Calculated properties

With transition-state theory on HSE06-D3(BJ)//r²SCAN+rVV10, we obtain for the reaction OH* + EtOH → OEt* + H2O (EtOH = ethanol) on amorphous HfO2 with 6.7 OH per nm² (1.19 nm² cell, gas at 10 Pa) (remark: not checked against measurements; one patch of a glass that a learned potential made) an Arrhenius-form activation energy for release of the gaseous product from the surface at 250 °C of 0.74 eV and a log10(k_des/s⁻¹) of the gaseous product at 250 °C of 9.3.

With HSE06 on r²SCAN geometries, we obtain for an O atom (bonded to 2 In and 1 Zn; to 2 In and 2 Zn without the defect; 2.90 Å from the defect) at interstitial H (charge +1; as a hydroxyl; nearest metals In at 2.7 Å, Zn at 2.8 Å, In at 2.8 Å, In at 3.1 Å and In at 3.1 Å) in amorphous InGaZnO4 (cooled at 270 K/ps) (remark: such values missed their lab check; a learned potential made the glass; includes a lasting rearrangement of the glass) an oxygen-17 quadrupolar coupling C_Q of 3.75 MHz.

Calculations on A15 Mo3Ga (after r2SCAN structural relaxation) with PBEsol + Boltzmann transport with a constant relaxation time (remark: the same calculation in r2SCAN missed its lab check on Hall coefficients for a constant mean free path) yield a normal Hall coefficient at 295 K (low field, negative for n-type conduction) of -0.352 ×10⁻¹⁰ m³/C.

With r²SCAN-D4//ωB97X-D3(BJ), we obtain for the EI fragmentation pathway SbH + e⁻ → Sb⁺ + H + 2e⁻ (gas phase) (remark: not checked against measurements; an atom's spin-orbit lowering may be too small) a thermochemical onset at 0 K of 11.40 eV.

With r²SCAN-D4//ωB97X-D3(BJ), we obtain for the gas-phase EI fragmentation pathway CH3CF2 + e⁻ → CH3CF + F⁺ + 2e⁻ (parent molecule: 1,1-difluoroethyl radical) (remark: not checked against measurements) a thermochemical onset at 0 K of 22.51 eV.

Calculations on Ta adatom on free-standing O-doped 1H-MoSe2 monolayer (one upper-face Se replaced by O) (adsorbed state reached from the upper face, periodic substrate layer of 81 atoms) with r²SCAN+rVV10 yield a highest occupied molecular orbital (HOMO) energy with respect to the vacuum on the atom's side of the sheet of -4.48 eV and a lowest unoccupied molecular orbital (LUMO) energy with respect to the vacuum on the atom's side of the sheet of -4.13 eV.

With r²SCAN+rVV10//rev-vdW-DF2, we obtain for the SiClF3* → SiClF2* + F* step on the Si-terminated IrSi(011) slab (axes b < a < c) (remark: not checked against measurements) an energy change of the surface reaction, each species adsorbed on its own of -1.67 eV.

With rev-vdW-DF2, we obtain for the surface reaction CH2CHCHCH2_ads → CH2CHCCH2_ads + H_ads on single-crystal Rh(111) a dTS(C-H), breaking bond of 1.61 Å, a ν‡ (magnitude of the imaginary frequency, fixed slab) of 767 cm⁻¹, a transition-state net Bader charge of the adsorbate of -0.23 e and a ZPE difference between transition state and initial state of -0.18 eV.

Calculations on tetragonal ZrO2 in P42/nmc with V at 12.5% of the cation sites and cation vacancies at 3.12% of the cation sites for charge neutrality (relaxed lattice parameters and positions (zero stress), one Zr27V4O64 SQS, no configurational averaging) with PBEsol (remark: not checked against measurements; the tetragonal cell is distorted, and is tetragonal only on average) yield a mean electronic dielectric constant of 5.71.

With transition-state theory on r²SCAN+rVV10, we obtain for the reaction [C4H9S]* + Ru(EtCp)(NC4H4) → EtCp* + [C4H9S]Ru(NC4H4) (Ru(EtCp)(NC4H4) = (ethylcyclopentadienyl)(pyrrolyl)ruthenium) at a full inhibitor layer of butanethiol (bound by BuSH → C4H9S* + ½ H2; 5.7 per nm²), less one molecule per cell, on pristine Ru(0001) (in-plane cell area 1.57 nm², pressure of the gas 10 Pa) (remark: not checked against measurements; an inhibitor lifts off the surface, over an unknown barrier; from a constrained structure, not a true saddle; includes a rearrangement of the surface; the top may be a constrained point on the way into the layer; with estimated vibrations) a log10 of the pre-exponential factor for the reaction from the adsorbed state in s⁻¹ at 250 °C of 12.9 and a log10 of the rate constant from the adsorbed state in s⁻¹ at 250 °C of -17.0.

Calculations on the initial uptake of tricarbonyl(trimethylenemethane)ruthenium after the inhibitor butyltrihydroxysilane (100 Pa; a full layer wherever it stays) on bare TiN(100) vs. amorphous SiO2 (4.1 OH nm⁻²) (precursor pressure of 10 Pa) with transition-state theory on r²SCAN+rVV10 (no better than guessing on published processes) (remark: this method missed its lab check on sticking probabilities; first steps on ideal surfaces, not a film's selectivity; one patch of a glass that a learned potential made; the limits are for a further step that takes 1 s or no time; the reference surface relaxed to a lower form; the slab has a lower form; this approach missed its lab check on selectivity; uptake on SiO2 may be too high; uptake on TiN(100) may be too low) yield a lower limit of log10 of the uptake rate on TiN(100) over that on SiO2 at 150 °C of -93.2, a lower limit of log10 of the uptake rate on TiN(100) over that on SiO2 at 250 °C of -75.5, a lower limit of log10 of the uptake rate on TiN(100) over that on SiO2 at 350 °C of -63.5, an upper end of the estimated range of log10 of the TiN(100)-to-SiO2 uptake rate ratio at 150 °C of -82.5, an upper end of the estimated range of log10 of the TiN(100)-to-SiO2 uptake rate ratio at 250 °C of -65.0 and an upper end of the estimated range of log10 of the TiN(100)-to-SiO2 uptake rate ratio at 350 °C of -54.7.

Calculations on gaseous TiF3(NH2) (name: amidotrifluorotitanium) with binary-encounter-Bethe (BEB) theory on Hartree-Fock orbitals with an ωB97M-V threshold (remark: not checked against measurements; Hartree-Fock's electronic state may differ from DFT's) yield a total electron ionization cross section at 100 eV of 7.78 Å², a total electron ionization cross section at 200 eV of 7.10 Å², a total electron ionization cross section at 500 eV of 4.67 Å² and a total electron ionization cross section at 1000 eV of 2.97 Å².